Calculated properties

formula  space group  method  result
Ag2GeSbSe4  Pmn21  r2SCAN+rVV10  electrons per atom (filled shells, Ag 4d) 9.8; band centre from the Fermi level (filled shells, Ag 4d) -3.84 eV; electrons per atom (filled shells, Ge 4s) 1.8; band centre from the Fermi level (filled shells, Ge 4s) -7.38 eV; electrons per atom (filled shells, Ge 4p) 2.0; electrons per atom (filled shells, Sb 5s) 1.8
AsP3  Pm  r2SCAN+rVV10  energy of formation 0.04 eV/atom
LaRh  Pnma  DFT-r2SCAN  mean Bader basin volume (La) 22.2 Å³; mean Bader basin volume (Rh) 25.0 Å³
Sc8Au2C3N3  P-3m1  DFT-r2SCAN  electrons per atom (filled shells, Sc 3d) 1.7; band centre from the Fermi level (filled shells, Sc 3d) -2.72 eV; electrons per atom (filled shells, Au 5d) 9.7; band centre from the Fermi level (filled shells, Au 5d) -5.05 eV; electrons per atom (filled shells, C 2p) 3.4; band centre from the Fermi level (filled shells, C 2p) -1.53 eV
InSbBr6  C2  r2SCAN + spin-orbit coupling  valence spin splitting 36 meV; conduction spin splitting 110 meV
ThAl  Cmcm  DFT-r2SCAN  nearest neighbours (Al–Al) 2.64 Å; nearest neighbours (Th–Al) 3.18 Å
Pt2Zn4GaAl  P-6m2  DFT-r2SCAN  colour CIELAB (L*) 75; colour CIELAB (a*) 3; colour CIELAB (b*) -2; colour CIELAB (C*) 4
BiScO3  C2/m  DFT-HSE06  calculated least direct gap 4.01 eV; calculated band gap with spin-orbit coupling 3.09 eV; calculated least direct gap with spin-orbit coupling 3.81 eV
CaZn2IrO6  C2/c  DFT-r2SCAN  net moment 0.00 μB/atom
MgZrGa2  P4/mmm  DFT-r2SCAN  electrons per atom (filled shells, Zr 4d) 3.5; band centre from the Fermi level (filled shells, Zr 4d) -2.22 eV; electrons per atom (filled shells, Ga 4s) 1.2; band centre from the Fermi level (filled shells, Ga 4s) -6.83 eV; electrons per atom (filled shells, Ga 4p) 2.4; band centre from the Fermi level (filled shells, Ga 4p) -3.22 eV
U2O2Te  I4/mmm  DFT-r2SCAN  electrons per atom (filled shells, Te 5s) 1.6; band centre from the Fermi level (filled shells, Te 5s) -12.15 eV; electrons per atom (filled shells, Te 5p) 4.4; band centre from the Fermi level (filled shells, Te 5p) -3.71 eV
Ti2MnNiPd2Al2  P-4m2  DFT-r2SCAN  calculated band gap 0.00 eV